Crystal  Space group  Functional  Result
FePt<sub>5</sub>P  P4/mmm  DFT (r2SCAN)  ΔH<sub>f</sub> -0.40 eV/atom
NaTaS6  Cc  DFT (r2SCAN)  mean atomic volume 21.6 Å³/atom
NiFeTe3  P-6c2  DFT (r2SCAN)  electric field gradient (EFG) V<sub>zz</sub> at tellurium nuclei -20.7 ×10²¹ V/m²; EFG asymmetry (Te) 0.28
NbTeI<sub>3</sub>  P2/c  r2SCAN + SOC  SOC-corrected r2SCAN band gap 0.66 eV